Calculated properties

* Sr$_{2}$Pt$_{2}$Au intermetallic (space group Immm, #71): r²SCAN states at the Fermi level per eV per atom of its element (Sr 4d) 0.22, states at the Fermi level per eV per atom of its element (Pt 5d) 0.24, states at the Fermi level per eV per atom of its element (Au 5d) 0.10
* CsBC$_{3}$ClF$_{9}$ (space group P2$_{1}$3, #198): r²SCAN bulk modulus 9 GPa
* CsAgBr2 (space group P4/nmm): r2SCAN+rVV10 nearest neighbours (Ag–Br) 2.61 Å, nearest neighbours (Cs–Br) 3.56 Å
* C$_{2}$H$_{2}$CuN$_{3}$ (space group P-1, #2): r2SCAN + spin-orbit coupling valence spin splitting 0.00 meV, valence spin splitting coefficient α 0.00 eV Å, conduction spin splitting 0.00 meV, conduction spin splitting coefficient α 0.00 eV Å
* Sc5TiP6 (space group C2/m): r²SCAN shear modulus 74.5 GPa, Young's modulus 182 GPa, Poisson ratio 0.22, density 3.50 g/cm³, hydrostatic bulk modulus 109 GPa, universal anisotropy index 0.35
* MnAuAl intermetallic (space group P6$_{3}$/mmc, #194): r²SCAN reflectance (450 nm) 56 %, reflectance (550 nm) 53 %, reflectance (633 nm) 52 %, reflectance (650 nm) 52 %
* ScPdPtAu (space group I-4m2): r²SCAN interband ε2 (0.5 eV) 3.3, interband ε2 (0.75 eV) 5.8, interband ε2 (1 eV) 14, interband ε2 (1.25 eV) 18, interband ε2 (1.5 eV) 26, interband ε2 (2 eV) 26
* Mg$_{2}$Pd$_{5}$In intermetallic (space group Pbam, #55): r²SCAN field gradient Vzz (Mg) -0.31 ×10²¹ V/m², field gradient's asymmetry (Mg) 0.71, quadrupole coupling size (Mg) 1.49 MHz, highest NQR line (Mg) 0.413 MHz, field gradient Vzz (In) 5.45 ×10²¹ V/m², field gradient's asymmetry (In) 0.90
* copper tin antimonide (CuSn$_{2}$Sb$_{3}$) (space group Cc, #9): HSE computed band gap with spin-orbit coupling 0.00 eV
* Ni8Pt2Ge (space group C2/m): r²SCAN volume 11.7 Å³/atom
* potassium plutonium selenide (KPuSe$_{4}$) (space group P4/nbm, #125): r2SCAN+rVV10 electron density of states mass 10 m_e, effective density of conduction states at 300 K 8.4e+20 per cm³, distance to the next conduction band of its spin 0.00 eV, hole mass 7.9 m_e, hole density of states mass 10 m_e, effective density of valence states at 300 K 8.3e+20 per cm³
* Al (space group Pm-3n, #223): r²SCAN reflectance (450 nm) 92 %, reflectance (550 nm) 92 %, reflectance (633 nm) 93 %, reflectance (650 nm) 93 %